Simulation summary

Task: estimate the HSE06 ΔSCF on r²SCAN+rVV10 geometries result for a C atom (in C5HF6O2; bonded to H and 2 C) of reacted hexafluoroacetylacetone (enol) (split into C5HF6O2 (on Zr) and H (on O)) on bare monoclinic ZrO2(-111) (coverage 0.75 per nm²) (remark: its lab check passed, but had no case like this; other products may be lower).
Answer: BE(C 1s) relative to E_vac of the surface prior to adsorption (single-line experimental calibration) 290.36 eV

Task: estimate the r²SCAN with HSE06 band edges result for Al-site Ti (Ti_Al) in CuAu-I Ga0.5Al0.5As (ordered alloy) (remark: this method missed its lab check).
Answer: highest stable charge state 1 e and lowest thermodynamically stable charge state -1 e